clean Ru(0001) surface, Cl atom (bonded to Ta, and to 2 Ru of the surface; one of 2 alike) of intact adsorbed TaCl5, coverage 0.99 per nm² by r2SCAN ΔSCF on r2SCAN+rVV10 geometries (remark: not checked against measurements) => Cl 2p3/2 binding energy shift relative to Cl bonded to Ta in gas-phase TaCl5 (2.32 Å from its heavy neighbor), with the adsorbate-free surface's work function added -1.55 eV, initial-state part of the Cl 2p3/2 shift (relative to Cl bonded to Ta in gaseous TaCl5, 2.32 Å from its heavy neighbour, after adding the adsorbate-free surface's work function) 1.06 eV, final-state (screening) part of the Cl 2p3/2 shift (relative to Cl bonded to Ta in gaseous TaCl5, 2.32 Å from its heavy neighbour, after adding the adsorbate-free surface's work function) -2.61 eV
Si (silicon), interstitial hydrogen adjacent to interstitial oxygen, charge 0, spin 1/2, about Cs symmetry, nucleus: Si with 4 Si at 2.34 to 2.36 Å, 5.67 Å from the atom with the most spin by r2SCAN on HSE06 geometries (remark: this charge is never the stable one; probably depends on the cell's size; the isotropic part lacks core polarization) => isotropic ²⁹Si hyperfine parameter A_iso -22.5 MHz, A_dip(²⁹Si) (A∥ = A_iso + 2A_dip) -0.46 MHz
a-InGaZnO (In:Ga:Zn = 5:1:3), O atom (bonded to 1 In, 1 Ga and 2 Zn; 3.48 Å from the defect) at interstitial H (charge +1; as a hydroxyl; nearest metals In at 2.5 Å, In at 2.7 Å, Zn at 2.8 Å, In at 2.9 Å and In at 3.0 Å) by r2SCAN meta-GGA (remark: not checked against measurements; a learned potential made the glass; without the cell's charged background, about 0.2 eV higher per unit of positive charge; with the core hole its sign may differ) => initial-state O 1s binding energy relative to the average for oxygen in the defect-free film -0.09 eV, initial-state ΔBE(O 1s) vs. the same atom without the defect 0.00 eV
Ge (germanium), substitutional mercury atom, net spin 2 μB at charge 0 and 1 μB at charge -1 by HISS (remark: the spin is unsure; this method missed its lab check) => trap level Et − Ev (0/1-) 0.19 eV, trap depth Ec − Et (0/1-) 0.87 eV; vs experiment: Ge (Fd-3m): defect level above the valence band = 0.083 eV (for Hg, acceptor)
calcium-doped wurtzite ZnS (16.7% of cation sites), stress-free, one quasi-random Zn40Ca8S48 cell, single domain by r2SCAN+rVV10 (remark: not checked against measurements; uncertain, as one strain is very soft) => d31 -8.2 pm/V, d15 -8.2 pm/V
gaseous AlBr3(CO), name: tribromo(carbonyl)aluminium by PBE0-D3(BJ)//ωB97X-D3(BJ) (remark: not checked against measurements) => IP_vert 10.05 eV, first adiabatic ionization energy 9.81 eV, EA (vertical) 0.67 eV, AEA 1.85 eV, vertical detachment energy of the anion 2.94 eV
elementary step CHNH* → CH* + NH* on RhAl(110) with mixed Al/Rh termination by harmonic transition-state theory on rev-vdW-DF2 (remark: this method missed its lab check on barriers) => log10(k1/s⁻¹), forward step, T = 200 °C -1.2, log10(k1/s⁻¹), forward step, T = 300 °C 1.3, log10(k1/s⁻¹), forward step, T = 400 °C 3.1, log10(k_rev/s⁻¹) at 300 °C, per site at unit coverages 2.6
amorphous Hf2Si2O5N2, reaction Hf-O + H2O → Hf-OH + H-O of one molecule with one Hf-O bond, lowest found in a search over such bonds by r2SCAN on r2SCAN+rVV10 geometries (remark: the same calculation in r2SCAN+rVV10 missed its lab check on reaction energies; a learned potential made the glass; the search is unsure in glasses with a metal; the attacked bond doesn't fully break) => reaction energy relative to the gas-phase molecule and the pristine glass (negative = exothermic) -2.14 eV
low-density a-InGaZnO4 (ρ = 5.24 g/cm³), O atom (bonded to 1 Ga and 2 Zn at 1.84 to 1.95 Å), defect-free, quenched sample 7 by HSE06 on r2SCAN geometries (remark: such values missed their lab check; a learned potential made the glass) => nuclear quadrupole coupling constant C_Q of ¹⁷O 5.65 MHz
anatase polymorph of TiO2 with 1 O-site vacancy and substitution of 2 Ti by Al per 16 formula units, lowest arrangement found, stress-free, space group P2/m, the ideal anatase cell's axes a ≤ b, single domain at 0 K and fixed strain by DFT-LDA (remark: the same calculation in r2SCAN+rVV10 missed its lab check; its symmetry isn't settled) => ⟨εs⟩ 33.9, static relative permittivity along the a axis 33.7, static relative permittivity along the b axis 45.9, static dielectric constant along c 22.1
the reaction SiHCl2* → SiHCl* + Cl* on Co/Si-terminated CoSi2(110) by rev-vdW-DF2 => dTS(Si-Cl), breaking bond 2.73 Å, modulus of the imaginary harmonic frequency of the transition structure on a rigid slab 12 cm⁻¹, Bader charge on the adsorbate in the transition state (net) -0.27 e, ΔE_ZPE‡ for the forward reaction -0.01 eV
aqueous half-reaction [VO3Cl]²⁻ + H2O + H⁺ + e⁻ ⇌ [VOCl(OH)3]²⁻ by r2SCAN-D4/SMD//B3LYP-D4 with 12 explicit outer waters (remark: the method's mean absolute error on like measurements is 0.30 V) => E°_red (vs. SHE) -0.05 V
β-silicon nitride, phosphorus substitutional on silicon, charge 0, spin 1/2, about C1 symmetry, nucleus: Si with 4 N at 1.72 to 1.74 Å, 3.13 Å from the atom with the most spin by PBEsol on HSE06 geometries (remark: this charge is never the stable one; the isotropic part lacks core polarization) => isotropic ²⁹Si hyperfine parameter A_iso -105 MHz, A_dip(²⁹Si) (A∥ = A_iso + 2A_dip) -5.24 MHz
β-Ga2O3 (C2/m), Mg on Ga's site, charge 0, spin 1/2, on the Ga site with 6 O at a mean 2.00 Å, about C1 symmetry, nucleus: Ga with 4 O at 1.81 to 1.86 Å, 3.29 Å from the atom with the most spin by DD-PBE0 on HSE06 geometries (remark: the isotropic part lacks core polarization) => ⁶⁹Ga isotropic hyperfine coupling -5.44 MHz, ⁶⁹Ga anisotropic hyperfine parameter b (A∥ = a + 2b) 0.50 MHz
gas-phase dissociation AsH(NMe2)⁺ → As(NMe2)⁺ + H by ωB97M-V//ωB97X-D3(BJ) (remark: not checked against measurements) => D(0 K) 2.97 eV
the reaction Mo(CH3)Cp2Cl* → MoCp2Cl* + CH3* on Mo(110) by r2SCAN+rVV10//rev-vdW-DF2 (remark: the same calculation in rev-vdW-DF2 missed its lab check; the barrier may be far too high, as the path may not begin at the reactant's lowest pose; no saddle was found on the path) => activation energy along the proposed path, from the adsorbed reactant 0.51 eV
monoclinic hafnia (P21/c), interstitial nitrogen, net spin 0 μB at charge -1 and 1 μB at charge -2 by DD-r2SCAN (remark: a lower electronic state was found; one charge is never the lowest (negative U); such values missed their lab check) => E_opt (vertical), electron photoionization to the conduction band from charge -2 4.90 eV
Si2N2O (Cmc21), B on Si's site next to interstitial H, charge -1, spin 1/2, about C1 symmetry, nucleus: Si with 1 O at 1.64 Å and 3 N at 1.71 to 1.74 Å, 2.82 Å from the atom with the most spin by PBEsol on HSE06 geometries (remark: this charge is never the stable one) => atomic spin population (Voronoi partitioning) 0.000 electrons
gaseous WO(NH2)2, name: diamidooxotungsten by ωB97M-V//ωB97X-D3(BJ) (remark: not checked against measurements) => IP_vert 7.23 eV, first adiabatic ionization energy 7.17 eV, AEA 0.52 eV, vertical detachment energy of the anion 1.21 eV
SiCl2I2_ad → SiCl2I_ad + I_ad on TiSi2(021) (C49 phase, Si termination, axes b > c > a) by harmonic transition-state theory on optB88-vdW//rev-vdW-DF2 (remark: the same calculation in rev-vdW-DF2 missed its lab check on barriers) => log10(k1/s⁻¹), forward step, T = 200 °C 12.4, log10(k1/s⁻¹), forward step, T = 300 °C 12.4, log10(k1/s⁻¹), forward step, T = 400 °C 12.4, log₁₀ of the surface reaction probability per collision from the gas phase at 300 °C 0.0
gaseous MoF2Cl4⁺, doublet, cation of: tetrachlorodifluoromolybdenum by ωB97X-D3(BJ) => Mo partial atomic charge (Hirshfeld) 0.90 e, per-atom F Hirshfeld charge -0.14 e, least positive chlorine partial atomic charge (Hirshfeld) 0.09 e, most positive stockholder (Hirshfeld) charge of any Cl atom 0.10 e, Hirshfeld spin population ρ_spin(Mo) 0.01, unpaired spin population on each fluorine from Hirshfeld analysis 0.00
CHCO* → CHC* + O* on Ir(111) by harmonic transition-state theory on rev-vdW-DF2 (remark: this method missed its lab check on barriers) => log10(k1/s⁻¹), forward step, T = 200 °C -8.1, log10(k1/s⁻¹), forward step, T = 300 °C -4.5, log10(k1/s⁻¹), forward step, T = 400 °C -1.9, log10(k_rev/s⁻¹) at 300 °C, per site at unit coverages 1.3
aqueous cleavage of the Si-N bond of Si(OH)3-N(SiH3)2 (a cluster model of silicon nitride) by HO2⁻ (keeping its O-O bond), 3 further explicit waters, etchant at 1 mol/L, associative path by PBE0-D3(BJ)/SMD//B3LYP-D4 (remark: this method missed its lab check; in ωB97M-V/SMD it lies below a neighboring minimum, so is no barrier from that side) => relative Gibbs energy of TS2 (hydrogen transfer, 25 °C, separated reactants as zero) 44.4 kJ/mol, TS3 free energy vs. free reactants (Si-N bond rupture, 25 °C) 54.8 kJ/mol
amorphous In-Ga-Zn oxide (In:Ga:Zn = 1:3:2), H atom (neighbours Ga at 1.63 Å (which has 3 O), In at 2.25 Å (4 O); nearest O at 2.75 and 2.75 Å) at an O vacancy holding one H (charge 0; as H on metal; the missing O was bonded to 2 In and 1 Ga; nearest metals In at 1.7 Å, In at 2.0 Å, Ga at 2.2 Å, Zn at 3.4 Å and Zn at 3.5 Å) by r2SCAN meta-GGA (remark: a learned potential made the glass; this form is never the stable one in HSE06) => s-channel spin population in the atom's projector augmented-wave sphere 0.038 electrons